Computed values

AlInTe2 (I4/mcm), neutral Te-site vacancy (V(Te)), Te-rich by r2SCAN+rVV10 => formation energy 2.7 eV
BiS2 (C2/m) by HSE06+D3 => magnetic moment 0.0 μB per atom
Cu4Ge4Y3 (Immm) by r2SCAN+rVV10 => volume 18 Å³ per atom
RbErZnSe3 (Cmcm), Fe on Er's site by r2SCAN+rVV10, against HSE06's band edges (remark: 4f levels left out) => defect's donor level, below the conduction-band bottom 2.83 eV, defect's acceptor level, above the valence-band top 1.32 eV, defect's deepest level, from the nearer band edge 1.32 eV
B6C3Ce2Th (R-3m) by r²SCAN => formation energy -0.6 eV per atom
Mn3O8V2 (Cmce) by r2SCAN+U (remark: the magnetic order is undecided) => magnetic moment 0.4 μB per atom
AgLuSb2 (P4/nmm) by r²SCAN => shear modulus 30 GPa, Young's modulus 79 GPa
AgKSn (Pnma) by r2SCAN+rVV10 => formation energy -0.1 eV per atom